With PET-OMAD-S (machine-learned potential), we obtain for K2YBiS4 [No. 10] an E_form of -1.39 eV/atom.